Within r²SCAN, InN (Pa-3) is found to have a ρ$_{calc}$ of 7.38 g/cm3, a formation energy ΔE$_{cp}$ relative to the most competing phases of 240 meV atom⁻¹, a cohesive energy (E$_{coh}$) of 3.45 eV atom⁻¹ and a density of states at the Fermi level of 0.01 per eV per atom. In experiments on InN (P63mc), the density is 6.88 g/cm³ and the cohesive energy is 3.86 eV per atom (heats of formation).

TlBi (P$\bar{6}$m2) was studied in r2SCAN+rVV10, where its formation energy equals 0.09 eV atom⁻¹.

Be2Ga2SnO7 (Cmc21) (gap: own) was studied in r2SCAN with the gap of HSE06, with independent particles, where its largest principal value of the long-wavelength refractive index n$_{∞}$ equals 1.75 and its single-oscillator energy E$_{0}$ equals 10.9 eV.

Na$_{2}$LiMnF$_{5}$ (Ima2) was studied in a learned potential, harmonic, on a structure that the potential relaxed and DFT didn't, where its minimum optical mode frequency at Γ from a machine-learning force field (MLFF, imaginary modes negative) equals 56 cm⁻¹, its highest Γ-point phonon frequency without LO-TO splitting (machine-learning potential) equals 524 cm⁻¹, its MLIP-predicted frequency of the softest cell-doubling mode (negative for an unstable mode) equals 42 cm⁻¹, its most negative phonon frequency (MLIP, 0 if no imaginary modes) equals 0 cm⁻¹, its maximum phonon frequency (machine-learning potential) equals 568 cm⁻¹ and its first moment of the normalised phonon DOS from a machine-learned potential equals 256 cm⁻¹.

LiB$_{4}$ (Immm) was studied in r²SCAN, where its computed band gap E$_{g}$ equals 0.00 eV.

Within r²SCAN, KInTe (Pnma) is found to have an incompressibility of 15 GPa.

In$_{3}$SnO$_{6}$ (Ia$\bar{3}$) was studied in r2SCAN+rVV10, where its minimum plasma frequency over polarization directions equals 3.13 eV, its principal plasma energy ratio ħω_p,mid/ħω_p,max equals 1, its flat-surface solar absorptance equals 57 %, its T$_{vis}$ (daylight, 10 nm thick film) equals 97 %, its plasmonic figure of merit −ε′/ε″ at 633 nm equals 0.00 and its reflectivity R(λ = 633 nm) equals 3 %.

Within a fit to the RPA's screening (on r2SCAN's bands), TlGaO$_{2}$ (R32) is found to have an inverse range of the dielectric screening of 1.31 Å⁻¹.

Within r²SCAN, a (100)-oriented surface of HfTiNb$_{2}$ (F$\bar{4}$3m) is found to have an E$_{surf}$ of 1.98 J m⁻².

Within full matrix elements in PBEsol, on HSE06's bands, TmAgPo2 (P-3m1) (carriers: holes) is found to have a full-matrix-element hole mobility of 200 cm2/V·s.

Within r²SCAN, LiTb2Ni6Al7Si2 (Cmmm) is found to have a minimum eigenvalue of the electron-phonon resistivity tensor ρ$_{e}$-ph at 300 K of 7.72 uOhm cm, a ratio of the resistivity along the least conductive direction to that along the most conductive of 2.91, an electrical resistivity due to phonon scattering at 77 K, calculated with Ziman's formula and the r2SCAN functional of 1.60 uOhm cm, a phonon-limited temperature coefficient of resistivity α (r2SCAN, 300 K) of 0.387 % per K, a τ$_{Drude}$ (300 K, r2SCAN) of 21.6 fs and a plasma energy ħω_p (r2SCAN) of 4.11 eV.

Li$_{2}$CrTi$_{9}$N$_{12}$ (Cmmm) (wavelength: 633, thickness: 10) was studied in r²SCAN, where its spectrally averaged (400–700 nm) volume-normalised absorption of a small nanosphere in water equals 13.1 μm² per μm³, its spectrally averaged (700–1350 nm) volume-normalised absorption of a small nanosphere in water equals 17.1 μm² per μm³ and its average interband ε$_{2}$ from 800 to 2500 nm equals 10.6.